Calculated properties

We ran PBEsol on the monoclinic Cu₂GeS₃ (010) surface [No. 9] (16.7 Å film) and found that its E_vac − E_CBM is 4.66 eV.

When the orthorhombic HfO₄Sn (100) surface [No. 65] (10.1 Å film) is calculated with PBE, the E_vac − E_CBM is 6.41 eV.

We ran PBEsol on the antifluorite Na₂Se (110) surface [No. 225] (14.5 Å film) and found that its E_vac − E_CBM is 2.65 eV.

When a slab cut parallel to the (112̄0) plane of As₂CdSi (about 8 Å thick (on the ordered crystal's own axes)) is calculated with PBE, the E_vac − E_CBM is 4.52 eV.

When the trigonal AsCd₂MgP (112̄0) surface [No. 156] (4.2 Å film) is calculated with PBEsol, the E_vac − E_CBM is 3.99 eV.

When the monoclinic GeN₂OSi (100) surface [No. 4] (4.8 Å film) is calculated with PBEsol, the E_vac − E_CBM is 4.25 eV.

When a slab cut parallel to the (100) plane of Ge₃Mg₂O₈ (about 10 Å thick (on the ordered crystal's own axes), with Zn for the outermost Mg) is calculated with LAK, the E_vac − E_CBM is 3.24 eV.

When the tetragonal AlIn₂P₃ (100) surface [No. 119] (4.1 Å film) is calculated with HSE06@PBE, the E_vac − E_CBM is 3.46 eV.

We ran PBE0@PBE on the trigonal Al₂As₃Ga (112̄0) surface [No. 156] (8.0 Å film) and found that its E_vac − E_CBM is 3.55 eV.

We ran optB88-vdW on a two-dimensional (2D) nanosheet of 1T-PtSe₂ [No. 164] (2 layers) and found that its E_vac − E_CBM is 4.88 eV.

We ran PW91 on the monoclinic ordered CaGeSe₁.₅Te₁.₅ (010) surface [No. 8] (4.8 Å film) and found that its E_vac − E_CBM is 3.63 eV.

When the trigonal O₂SeY₂ (112̄0) surface [No. 164] (3.8 Å film) is calculated with PBE, the E_vac − E_CBM is 2.59 eV.

When the monoclinic AlO₄P (001) surface [No. 4] (4.5 Å film) is calculated with PBE, the E_vac − E_CBM is 2.73 eV.

When a two-dimensional (2D) nanosheet of monoclinic ordered In₀.₅Ga₀.₅Se₀.₅Te₀.₅ [No. 8] (1 layer) is calculated with LDA, the E_vac − E_CBM is 4.50 eV.

We ran PBE on the (001) surface of AgReO4 [I41/a] (8.7 Å film) and found that its E_vac − E_CBM is 5.06 eV.

When a two-dimensional (2D) nanosheet of rhombohedral Br₆NiSn [No. 146] (1 layer) is calculated with PBEsol, the E_vac − E_CBM is 5.18 eV.

We ran PBEsol+D3(BJ) on the hexagonal GaP (112̄0) surface (7.7 Å film) and found that its E_vac − E_CBM is 3.90 eV. In experiments on GaP (cubic, F-43m), the electron affinity is 4 eV.

When the monoclinic CCa₄I₂Te (010) surface [No. 12] (4.2 Å film) is calculated with PBEsol, the E_vac − E_CBM is 1.57 eV.

We ran HSE06 on a two-dimensional (2D) nanosheet of rhombohedral InSbSe₃ [No. 160] (1 layer) (remark: doubtful) and found that its E_vac − E_CBM is 4.93 eV.

We ran BLYP on the (001) surface of Li9Bi2Sb [Immm] (21.0 Å film) and found that its E_vac − E_CBM is 2.92 eV.

We ran PBE on a slab cut parallel to the (112̄0) plane of Al₂GaSb₃ (about 9 Å thick ({110} on the underlying cubic axes), with P for the outermost Sb) and found that its E_vac − E_CBM is 4.36 eV.

When a sheet of CdCl2 [R-3m] (3 layers) is calculated with HSE06@PBE, the E_vac − E_CBM is 3.99 eV.

We ran PBE0@PBE on a two-dimensional (2D) nanosheet of monoclinic In₆SSe₅ [No. 8] (1 layer) (remark: doubtful) and found that its E_vac − E_CBM is 3.85 eV.

We ran HSEsol on the zinc-blende InSb (110) surface [No. 216] (9.4 Å film) and found that its E_vac − E_CBM is 3.77 eV. As measured, the (110) surface of InSb (F-43m) has an electron affinity of 4.59 eV (single crystal, (110) face, photoelectric threshold minus gap).